| crystal | system | method | remark | isotropic ¹¹⁵In hyperfine coupling [MHz] | principal ¹¹⁵In hyperfine value (smallest in size) [MHz] | principal ¹¹⁵In hyperfine value (middle in size) [MHz] | principal ¹¹⁵In hyperfine value (largest in size) [MHz] |
|---|---|---|---|---|---|---|---|
| amorphous InGaZnO_x (In/Ga/Zn molar ratio 3/2/1) | In atom (neighbours O at 2.08, 2.10, 2.17, 2.17 and 2.18 Å; nearest metal In at 3.10 Å; 4.93 Å from the defect) at an O vacancy (charge +1; the missing O was bonded to 3 In and 1 Ga; nearest metals Ga at 1.8 Å, In at 2.3 Å, In at 2.6 Å, In at 2.7 Å and In at 3.7 Å) | HSE06 on r2SCAN geometries | not checked against measurements; a learned potential made the glass; this method's Ga and In couplings were 30 to 70% too small in two measured radicals; the isotropic part lacks core polarization; this form is never the stable one in HSE06 | 82.8 | 81.6 | 81.7 | 85.2 |
| amorphous In-Ga-O with In:Ga = 2:1 | In atom (neighbours O at 2.02, 2.10, 2.11, 2.20 and 2.27 Å; nearest metal Ga at 3.17 Å; 5.28 Å from the defect) at an O vacancy (charge +1; the missing O was bonded to 1 In and 2 Ga; nearest metals Ga at 2.1 Å, Ga at 2.5 Å, In at 2.6 Å, In at 3.3 Å and Ga at 3.3 Å) | HSE06 on r2SCAN geometries | not checked against measurements; a learned potential made the glass; it may ionize in a larger cell; this method's Ga and In couplings were 30 to 70% too small in two measured radicals; the isotropic part lacks core polarization; this form is never the stable one in HSE06 | 229 | 227 | 227 | 235 |